{"compound": "monoclinic Pd7Pt3", "space_group": "C2/m", "system": "(100) slab, film thickness 6.9 Å", "method": "GGA-PBEsol", "E_surf [J/m²]": 2.2}
{"compound": "rhombohedral Cd3MgS2Se2", "space_group": "R3m", "system": "(11-20) slab, film thickness 10.5 Å", "method": "MACE-MPA-0 (machine-learned potential)", "E_surf [J/m²]": 0.3}
{"compound": "monoclinic AgYSSe", "space_group": "P2_1", "system": "(100) slab, film thickness 12.5 Å", "method": "HSE", "E_surf [J/m²]": 0.5}
{"compound": "orthorhombic AlTaB", "space_group": "Cmcm", "system": "(001) slab, film thickness 7.7 Å", "method": "GGA-PBEsol", "E_surf [J/m²]": 2.7}
{"compound": "Pd3Ni3Ge2Si", "space_group": "P-62m", "system": "(10-10) surface, 21.5 Å film", "method": "N12", "remark": "doubtful: it includes the strain energy of another functional's geometry", "E_surf [J/m²]": 1.7}
{"compound": "La3P2", "space_group": "R-3m", "system": "(11-20) surface, 6.2 Å film", "method": "PET-OMAD-S (machine-learned potential)", "E_surf [J/m²]": 0.8}
{"compound": "hexagonal CuAg3", "space_group": "P-6m2", "system": "(11-20) slab, film thickness 5.6 Å", "method": "r2SCAN+D4", "E_surf [J/m²]": 1.3}
{"compound": "tetragonal NiCaSi3", "space_group": "I4mm", "system": "(100) slab, film thickness 4.0 Å", "method": "HSE12s", "remark": "doubtful: it includes the strain energy of another functional's geometry", "E_surf [J/m²]": 1.1}
{"compound": "tetragonal Ni4PtFeMn4", "space_group": "P4mm", "system": "(110) slab, film thickness 4.1 Å", "method": "r²SCAN", "E_surf [J/m²]": 1.9}
{"compound": "rhombohedral Ni2Se3", "space_group": "R-3c", "system": "(10-11) slab, film thickness 7.5 Å", "method": "DFT-LDA", "remark": "doubtful: it includes the strain energy of another functional's geometry", "E_surf [J/m²]": 0.8}
{"compound": "Ca4Au2Ge", "space_group": "R-3m", "system": "(10-11) surface, 8.6 Å film", "method": "r²SCAN", "E_surf [J/m²]": 0.7}
{"compound": "Hf2Zn2Ga", "space_group": "P4/mbm", "system": "(100) surface, 6.4 Å film", "method": "GGA-PBEsol", "E_surf [J/m²]": 1.9}
{"compound": "super-Cmcm InSb", "system": "(110) slab, film thickness 13.0 Å", "method": "HSE", "remark": "doubtful: it includes the strain energy of another functional's geometry", "E_surf [J/m²]": 0.6}
{"compound": "cubic FeTa", "space_group": "Pm-3m", "system": "(110) slab, film thickness 10.7 Å", "method": "EAM (force field)", "E_surf [J/m²]": 2.3}
{"compound": "tetragonal CoZrHfSi2", "space_group": "I-4m2", "system": "(100) slab, film thickness 7.6 Å", "method": "optB86b-vdW", "remark": "doubtful: it includes the strain energy of another functional's geometry", "E_surf [J/m²]": 1.8}
{"compound": "Rb2CoF4", "space_group": "I4/mmm", "system": "(001) surface, 13.7 Å film", "method": "r²SCAN", "E_surf [J/m²]": 0.2}
{"compound": "trigonal CaKSbI6", "space_group": "P312", "system": "(11-20) slab, film thickness 15.7 Å", "method": "r²SCAN", "E_surf [J/m²]": 0.2}
{"compound": "orthorhombic PbCsBr3", "space_group": "Cmcm", "system": "(100) slab, film thickness 4.5 Å", "method": "DFT-LDA", "remark": "doubtful: it includes the strain energy of another functional's geometry", "E_surf [J/m²]": 0.2}
{"compound": "CaMg2PBi", "space_group": "P3m1", "system": "(11-20) surface, 4.5 Å film", "method": "HSE", "E_surf [J/m²]": 0.6}
{"compound": "orthorhombic V5Ti", "space_group": "Cmmm", "system": "(100) slab, film thickness 4.3 Å", "method": "DFT-LDA", "remark": "doubtful: it includes the strain energy of another functional's geometry", "E_surf [J/m²]": 2.6}
{"compound": "gamma-MnSe", "system": "(10-10) slab, film thickness 14.3 Å", "method": "HSE", "remark": "not the ground state", "E_surf [J/m²]": 0.4}
{"compound": "tetragonal BiNiO4", "space_group": "I4_1md", "system": "(110) slab, film thickness 9.5 Å", "method": "r²SCAN", "E_surf [J/m²]": 0.8}
{"compound": "trigonal NbHf3C2Si2", "space_group": "P3m1", "system": "(11-20) slab, film thickness 4.8 Å", "method": "GGA-PBEsol", "E_surf [J/m²]": 2.5}
{"compound": "monoclinic LaHS2", "space_group": "P2_1/m", "system": "(100) slab, film thickness 15.6 Å", "method": "HSE", "remark": "doubtful: it includes the strain energy of another functional's geometry", "E_surf [J/m²]": 0.5}